DFT results

Calculations on the sulfur–nickel complex (S_{Si}–Niᵢ) in diamond cubic Si in Fd3̄m (defect charge of +2) with r2SCAN (remark: such values missed their lab check; one k-point can split like atoms by about 0.3 eV; the frozen core may make Si's shifts 10 to 20% too large) yield an initial-state Si 2p binding-energy shift from the perfect crystal (one atom 2.2 Å from the defect's centre) of 1.37 eV, an initial-state Si 2p binding-energy shift from the perfect crystal (one atom 2.3 Å from the defect's centre) of 1.15 eV, an initial-state Si 2p binding-energy shift from the perfect crystal (one atom 2.8 Å from the defect's centre) of 1.41 eV, an initial-state Si 2p binding-energy shift from the perfect crystal (one atom 3.1 Å from the defect's centre) of 0.77 eV, an initial-state Si 2p binding-energy shift from the perfect crystal (one atom 3.2 Å from the defect's centre) of 0.75 eV and an initial-state Si 2p binding-energy shift from the perfect crystal (one atom 3.3 Å from the defect's centre) of 1.50 eV.

Calculations on the oxygen–silicon complex (O_{C}–Si_{C}) in 4H-SiC (4H, q = +2, C site with 4 Si at 1.88–1.90 Å and C site with 4 Si at 1.89 Å) with r2SCAN (remark: such values missed their lab check; the frozen core may make Si's shifts 10 to 20% too large) yield an initial-state Si 2p binding-energy shift from the perfect crystal (one atom 1.2 Å from the defect's centre) of 1.16 eV, an initial-state Si 2p binding-energy shift from the perfect crystal (one atom 1.6 Å from the defect's centre) of -1.92 eV, an initial-state Si 2p binding-energy shift from the perfect crystal (one atom 2.3 Å from the defect's centre) of 1.90 eV, an initial-state Si 2p binding-energy shift from the perfect crystal (mean over 2 atoms 2.8 Å from the defect's centre) of 0.17 eV, an initial-state Si 2p binding-energy shift from the perfect crystal (mean over 2 atoms 3.0 Å from the defect's centre) of 1.69 eV and an initial-state Si 2p binding-energy shift from the perfect crystal (one atom 3.6 Å from the defect's centre) of 0.18 eV.

With r2SCAN, we obtain for the magnesium–sodium complex (Mg_{Si}–Naᵢ) in α-quartz SiO₂ in P3₂21 (defect charge of -1) (remark: such values missed their lab check) an initial-state Si 2p binding-energy shift from the perfect crystal (one atom 4.1 Å from the defect's centre, the lower in value of 2 sorts there) of -1.81 eV, an initial-state Si 2p binding-energy shift from the perfect crystal (one atom 4.1 Å from the defect's centre, the higher in value of 2 sorts there) of -0.16 eV and an initial-state O 1s binding-energy shift from the perfect crystal (one atom 4.4 Å from the defect's centre) of -0.33 eV.